DFT results

According to r2SCAN+rVV10, the reaction Ru(tmm)(CO)3 → Ru(tmm)(CO)3* (between the inhibitors; Ru(tmm)(CO)3 = tricarbonyl(trimethylenemethane)ruthenium) at a full inhibitor layer of trimethylamine (bound by NMe3 → C3H8N* + ½ H2; 3.2 per nm²), less one molecule per cell, on clean ruthenium (0001) surface (1.57 nm² periodic slab model) (remark: not checked against measurements; the top may be a constrained point on the way into the layer) has a TS energy relative to separated reactants of -0.41 eV and a ΔE‡ (from the adsorbed state) of 0.41 eV.
According to rev-vdW-DF2//r2SCAN+rVV10, the reaction [C4H10O2Si]H* + MoCl5 → [C4H10O2Si]MoCl4* + HCl at a full inhibitor layer of butyltrihydroxysilane (bound by Si(nBu)(OH)3 + H* → SiC4H11O2* + H2O; 2.8 per nm²) on amorphous SiO2 with 4.1 OH per 100 Å² of surface (1.45 nm² periodic slab model) (remark: not checked against measurements; an unconfirmed saddle; one patch of a glass that a learned potential made; the slab has a lower form) has a TS energy relative to separated reactants of 0.04 eV and a ΔE‡ (from the adsorbed state) of 0.95 eV.
At the ωB97M-V//r2SCAN+rVV10 level, the reaction [CHO2]* + HfCp(NMe2)3 → NMe2* + [CHO2]Hf(C5H5)(NMe2)2* (HfCp(NMe2)3 = (cyclopentadienyl)tris(dimethylamido)hafnium) at a full inhibitor layer of HCOOH (bound by HCOOH + OH* → CHO2* + H2O; 6.7 per nm²), less one molecule per cell, on amorphous HfO2 with 6.7 OH per nm² (1.19 nm² cell) (remark: not checked against measurements; from a constrained structure, not a true saddle; one patch of a glass that a learned potential made; the top may be a constrained point on the way into the layer) shows a TS energy relative to separated reactants of -0.62 eV.
At the optB88-vdW//r2SCAN+rVV10 level, the reaction Hf(OtBu)4 → Hf(OtBu)3* + OtBu* (Hf(OtBu)4 = tetrakis(tert-butoxo)hafnium) at a full inhibitor layer of acetylacetone (enol) (bound by Hacac → C5H7O2* + ½ H2; 2.7 per nm²) on clean tungsten (110) surface (1.48 nm² periodic slab model) (remark: not checked against measurements; from a constrained structure, not a true saddle; the inhibitors move aside, over an unknown barrier) shows a TS energy relative to separated reactants of 3.56 eV, a ΔE‡ (from the adsorbed state) of 4.69 eV and a change in transition-state energy on inhibition, inhibited minus uninhibited, most favourable site on each surface of 5.98 eV.
According to r2SCAN+rVV10, the reaction [C6H4N3]* + Ru(tmm)(CO)3 → [C6H4N3]Ru(tmm)(CO)2* + CO (Ru(tmm)(CO)3 = tricarbonyl(trimethylenemethane)ruthenium) at a full inhibitor layer of benzotriazole (bound by benzotriazole → C6H4N3* + ½ H2; 5.0 per nm²), less one molecule per cell, on TiN(100) (clean surface) (1.78 nm² periodic slab model) (remark: not checked against measurements; from a constrained structure, not a true saddle) has a TS energy relative to separated reactants of 4.65 eV and a ΔE‡ (from the adsorbed state) of 5.09 eV.
According to rev-vdW-DF2//r2SCAN+rVV10, the reaction RuCpEt(CO)2 → Ru(C5H5)Et(CO)* + CO (RuCpEt(CO)2 = dicarbonyl(cyclopentadienyl)(ethyl)ruthenium) on amorphous Al2O3 with 7.2 OH per 100 Å² of surface (1.11 nm² periodic slab model) (remark: r2SCAN+rVV10 missed its lab check on barriers; one patch of a glass that a learned potential made; the slab has a lower form) has a TS energy relative to separated reactants of 1.30 eV.
At the rev-vdW-DF2//r2SCAN+rVV10 level, the reaction N-H* + Hf(NO3)4 → N-Hf(NO3)3* + HNO3 at a full inhibitor layer of acetic acid (bound by AcOH + NH2* → C2H3O2* + NH3; 4.3 per nm²) on NH2/NH-terminated amorphous Si3N4 (4.3 NH2/nm², 4.3 NH/nm²) (1.16 nm² periodic slab model) (remark: not checked against measurements; from a constrained structure, not a true saddle; its edge-sharing tetrahedra may be unusually reactive; one patch of a glass that a learned potential made; the slab has a lower form) shows a TS energy relative to separated reactants of 0.80 eV, a ΔE‡ (from the adsorbed state) of 1.90 eV and a change in transition-state energy on inhibition, inhibited minus uninhibited, most favourable site on each surface of 1.36 eV.
According to optB88-vdW//r2SCAN+rVV10, the reaction [C5H3N]H* + RuO4 → [C5H3N]ORuO2(OH)* at a full inhibitor layer of pyridine (bound by pyridine → C5H4N* + ½ H2; 4.7 per nm²) on clean copper (111) surface (1.48 nm² periodic slab model) (remark: not checked against measurements) has a TS energy relative to separated reactants of -0.77 eV, a ΔE‡ (from the adsorbed state) of 1.07 eV and a ΔE, separated reactants → adsorbed products of -2.07 eV.
At the optB88-vdW//r2SCAN+rVV10 level, the reaction Mo(CO)6 → Mo(CO)5* + CO* at a full inhibitor layer of (dimethylamino)trimethylsilane (bound by SiMe3(NMe2) → SiC5H14N* + ½ H2; 2.0 per nm²), less one molecule per cell, on bare Mo(110) (1.54 nm² cell) (remark: not checked against measurements; from a constrained structure, not a true saddle) shows a TS energy relative to separated reactants of -5.19 eV and a change in transition-state energy on inhibition, inhibited minus uninhibited, most favourable site on each surface of -0.87 eV.